DFT results

formula & symmetry & theory & result \\
\hline
Sn4Mg3La2 & Cmce & r²SCAN & electric field gradient V_zz at La -1.96 ×10²¹ V/m²; EFG asymmetry parameter η at the La site 0.97; magnitude of C_Q(La) 9.77 MHz; position of the highest-frequency peak in the lanthanum NQR spectrum 1.88 MHz \\
InCu10Sr & Pmmm & r²SCAN & electric field gradient V_zz at Sr 5.33 ×10²¹ V/m²; EFG asymmetry parameter η at the Sr site 0.17; magnitude of C_Q(Sr) 39.3 MHz; position of the highest-frequency peak in the strontium NQR spectrum 6.53 MHz; electric field gradient V_zz at In 13.9 ×10²¹ V/m²; EFG asymmetry parameter η at the In site 0.17 \\
Cs3Ba2CeO6 & C2/m & r²SCAN & electric field gradient V_zz at Ba 21.4 ×10²¹ V/m²; EFG asymmetry parameter η at the Ba site 0.03; magnitude of C_Q(Ba) 122 MHz; position of the highest-frequency peak in the barium NQR spectrum 61.0 MHz \\
Pd2Sc3Si4 & C2/m & r²SCAN & electric field gradient V_zz at Pd -4.30 ×10²¹ V/m²; EFG asymmetry parameter η at the Pd site 0.65; magnitude of C_Q(Pd) 68.7 MHz; position of the highest-frequency peak in the palladium NQR spectrum 19.2 MHz \\
Ba2P2S6 & P21/c & r2SCAN+rVV10 & electric field gradient V_zz at Ba 4.65 ×10²¹ V/m²; EFG asymmetry parameter η at the Ba site 0.94; magnitude of C_Q(Ba) 26.5 MHz; position of the highest-frequency peak in the barium NQR spectrum 15.1 MHz; electric field gradient V_zz at P -0.71 ×10²¹ V/m²; EFG asymmetry parameter η at the P site 0.77 \\
Zn8PdIr2 & Immm & r²SCAN & electric field gradient V_zz at Pd -2.08 ×10²¹ V/m²; EFG asymmetry parameter η at the Pd site 0.53; magnitude of C_Q(Pd) 33.2 MHz; position of the highest-frequency peak in the palladium NQR spectrum 9.48 MHz \\
Hf2ZnCaN4 & Cmcm & r²SCAN & electric field gradient V_zz at Ca 2.53 ×10²¹ V/m²; EFG asymmetry parameter η at the Ca site 0.04; magnitude of C_Q(Ca) 2.49 MHz; position of the highest-frequency peak in the calcium NQR spectrum 0.534 MHz; electric field gradient V_zz at Zn -1.71 ×10²¹ V/m²; EFG asymmetry parameter η at the Zn site 0.56 \\
C15H9NO4S & P-1 & r2SCAN+rVV10 & electric field gradient V_zz at N -6.17 ×10²¹ V/m²; EFG asymmetry parameter η at the N site 0.50; magnitude of C_Q(N) 3.05 MHz; position of the highest-frequency peak in the nitrogen NQR spectrum 2.67 MHz; electric field gradient V_zz at S -17.3 ×10²¹ V/m²; EFG asymmetry parameter η at the S site 0.97 \\
Ni2RhP & Cmcm & r²SCAN & electric field gradient V_zz at Ni -3.11 ×10²¹ V/m²; EFG asymmetry parameter η at the Ni site 0.57; magnitude of C_Q(Ni) 12.2 MHz; position of the highest-frequency peak in the nickel NQR spectrum 6.40 MHz; electric field gradient V_zz at Rh -5.08 ×10²¹ V/m²; EFG asymmetry parameter η at the Rh site 0.53 \\
Sn2InCuBa & Imm2 & r²SCAN & electric field gradient V_zz at Ba 3.42 ×10²¹ V/m²; EFG asymmetry parameter η at the Ba site 0.33; magnitude of C_Q(Ba) 19.5 MHz; position of the highest-frequency peak in the barium NQR spectrum 9.92 MHz; electric field gradient V_zz at Cu 0.51 ×10²¹ V/m²; EFG asymmetry parameter η at the Cu site 0.98 \\
Sc2YLa & Cmmm & r²SCAN & electric field gradient V_zz at La -3.57 ×10²¹ V/m²; EFG asymmetry parameter η at the La site 0.52; magnitude of C_Q(La) 17.8 MHz; position of the highest-frequency peak in the lanthanum NQR spectrum 3.71 MHz; electric field gradient V_zz at Y -2.37 ×10²¹ V/m²; EFG asymmetry parameter η at the Y site 0.87 \\
Ag2PdF & P-6m2 & r²SCAN & electric field gradient V_zz at Ag -5.48 ×10²¹ V/m²; EFG asymmetry parameter η at the Ag site 0.00; electric field gradient V_zz at F 7.69 ×10²¹ V/m²; EFG asymmetry parameter η at the F site 0.00 \\
YbCaCs2P2 & P-4m2 & r2SCAN+rVV10 & electric field gradient V_zz at Cs -3.71 ×10²¹ V/m²; EFG asymmetry parameter η at the Cs site 0.09; magnitude of C_Q(Cs) 0.307 MHz; position of the highest-frequency peak in the cesium NQR spectrum 0.066 MHz; electric field gradient V_zz at Ca 2.73 ×10²¹ V/m²; EFG asymmetry parameter η at the Ca site 0.00 \\
RbAgO & I4/mmm & r²SCAN & electric field gradient V_zz at O -8.60 ×10²¹ V/m²; EFG asymmetry parameter η at the O site 0.06; magnitude of C_Q(O) 5.32 MHz; position of the highest-frequency peak in the oxygen NQR spectrum 1.60 MHz \\
La6SbAs3S2 & C2/m & r2SCAN+rVV10 & electric field gradient V_zz at Sb 1.82 ×10²¹ V/m²; EFG asymmetry parameter η at the Sb site 0.70; magnitude of C_Q(Sb) 23.9 MHz; position of the highest-frequency peak in the antimony NQR spectrum 6.65 MHz; electric field gradient V_zz at S 0.54 ×10²¹ V/m²; EFG asymmetry parameter η at the S site 0.41 \\
Ca3FeAlZr2SiO12 & I-42d & r2SCAN+U & electric field gradient V_zz at Zr 9.13 ×10²¹ V/m²; EFG asymmetry parameter η at the Zr site 0.31; magnitude of C_Q(Zr) 38.8 MHz; position of the highest-frequency peak in the zirconium NQR spectrum 11.4 MHz \\
TiFr2As2 & Ibam & r2SCAN+rVV10 & electric field gradient V_zz at Fr -12.1 ×10²¹ V/m²; EFG asymmetry parameter η at the Fr site 0.26; electric field gradient V_zz at Ti -4.52 ×10²¹ V/m²; EFG asymmetry parameter η at the Ti site 0.04; magnitude of C_Q(Ti) 27.0 MHz; position of the highest-frequency peak in the titanium NQR spectrum 5.79 MHz \\
La2Pd15Ag2 & R-3m & r²SCAN & electric field gradient V_zz at La 7.23 ×10²¹ V/m²; EFG asymmetry parameter η at the La site 0.00; magnitude of C_Q(La) 36.0 MHz; position of the highest-frequency peak in the lanthanum NQR spectrum 7.72 MHz; electric field gradient V_zz at Ag 6.29 ×10²¹ V/m²; EFG asymmetry parameter η at the Ag site 0.00 \\
TaZrMg & Cmme & r²SCAN & electric field gradient V_zz at Mg -0.74 ×10²¹ V/m²; EFG asymmetry parameter η at the Mg site 0.52; magnitude of C_Q(Mg) 3.55 MHz; position of the highest-frequency peak in the magnesium NQR spectrum 1.02 MHz; electric field gradient V_zz at Zr 6.26 ×10²¹ V/m²; EFG asymmetry parameter η at the Zr site 0.39 \\
FeV4O12 & P1 & r2SCAN+U & electric field gradient V_zz at Fe 2.24 ×10²¹ V/m²; EFG asymmetry parameter η at the Fe site 0.77 \\
AlGa2Pt4Sr & R-3m & r²SCAN & electric field gradient V_zz at Sr -2.87 ×10²¹ V/m²; EFG asymmetry parameter η at the Sr site 0.00; magnitude of C_Q(Sr) 21.2 MHz; position of the highest-frequency peak in the strontium NQR spectrum 3.53 MHz; electric field gradient V_zz at Ga 9.95 ×10²¹ V/m²; EFG asymmetry parameter η at the Ga site 0.00 \\
Sn2GaMnS5 & Cmc21 & r2SCAN+rVV10 & electric field gradient V_zz at Mn 1.48 ×10²¹ V/m²; EFG asymmetry parameter η at the Mn site 0.21; magnitude of C_Q(Mn) 11.8 MHz; position of the highest-frequency peak in the manganese NQR spectrum 3.50 MHz; electric field gradient V_zz at Ga -1.03 ×10²¹ V/m²; EFG asymmetry parameter η at the Ga site 0.43 \\
CaRu6P4 & P-6m2 & r²SCAN & electric field gradient V_zz at Ca -1.14 ×10²¹ V/m²; EFG asymmetry parameter η at the Ca site 0.00; magnitude of C_Q(Ca) 1.13 MHz; position of the highest-frequency peak in the calcium NQR spectrum 0.241 MHz \\
SnPd8As2 & P-1 & r²SCAN & electric field gradient V_zz at Sn 16.4 ×10²¹ V/m²; EFG asymmetry parameter η at the Sn site 0.37; electric field gradient V_zz at As -5.74 ×10²¹ V/m²; EFG asymmetry parameter η at the As site 0.07; magnitude of C_Q(As) 43.1 MHz; position of the highest-frequency peak in the arsenic NQR spectrum 21.6 MHz \\
Sn2InZnBa & I-4m2 & r²SCAN & electric field gradient V_zz at Sn -6.49 ×10²¹ V/m²; EFG asymmetry parameter η at the Sn site 0.99 \\
Al2IrBa & R-3m & r²SCAN & electric field gradient V_zz at Ba -14.1 ×10²¹ V/m²; EFG asymmetry parameter η at the Ba site 0.00; magnitude of C_Q(Ba) 80.5 MHz; position of the highest-frequency peak in the barium NQR spectrum 40.3 MHz; electric field gradient V_zz at Al 4.71 ×10²¹ V/m²; EFG asymmetry parameter η at the Al site 0.00 \\
TiCrF6 & C2/m & r2SCAN+U & electric field gradient V_zz at Cr -1.00 ×10²¹ V/m²; EFG asymmetry parameter η at the Cr site 0.12; magnitude of C_Q(Cr) 3.64 MHz; position of the highest-frequency peak in the chromium NQR spectrum 1.82 MHz; electric field gradient V_zz at Ti 8.74 ×10²¹ V/m²; EFG asymmetry parameter η at the Ti site 0.13 \\
Pb2MgLi & P4/mmm & r²SCAN & electric field gradient V_zz at Li 0.00 ×10²¹ V/m²; electric field gradient V_zz at Mg -0.04 ×10²¹ V/m²; EFG asymmetry parameter η at the Mg site 0.51; magnitude of C_Q(Mg) 0.205 MHz; position of the highest-frequency peak in the magnesium NQR spectrum 0.059 MHz; electric field gradient V_zz at Pb -1.89 ×10²¹ V/m² \\
CdZr2 & I4/mmm & r²SCAN & electric field gradient V_zz at Zr -1.10 ×10²¹ V/m²; EFG asymmetry parameter η at the Zr site 0.00; magnitude of C_Q(Zr) 4.69 MHz; position of the highest-frequency peak in the zirconium NQR spectrum 1.41 MHz; electric field gradient V_zz at Cd -11.5 ×10²¹ V/m²; EFG asymmetry parameter η at the Cd site 0.00 \\
TaHfC & P3m1 & r²SCAN & electric field gradient V_zz at Hf -3.45 ×10²¹ V/m²; EFG asymmetry parameter η at the Hf site 0.00; magnitude of C_Q(Hf) 281 MHz; position of the highest-frequency peak in the hafnium NQR spectrum 60.2 MHz; electric field gradient V_zz at Ta -4.02 ×10²¹ V/m²; EFG asymmetry parameter η at the Ta site 0.00 \\
Pt2CoMg & P4/mmm & r²SCAN & electric field gradient V_zz at Mg -0.86 ×10²¹ V/m²; EFG asymmetry parameter η at the Mg site 0.00; magnitude of C_Q(Mg) 4.12 MHz; position of the highest-frequency peak in the magnesium NQR spectrum 1.24 MHz; electric field gradient V_zz at Co -6.34 ×10²¹ V/m²; EFG asymmetry parameter η at the Co site 0.00 \\
Ag2Li3Ge3 & Pn-3m & r²SCAN & electric field gradient V_zz at Ag 5.03 ×10²¹ V/m²; EFG asymmetry parameter η at the Ag site 0.00; electric field gradient V_zz at Ge -9.42 ×10²¹ V/m²; EFG asymmetry parameter η at the Ge site 0.00; magnitude of C_Q(Ge) 44.6 MHz; position of the highest-frequency peak in the germanium NQR spectrum 7.44 MHz \\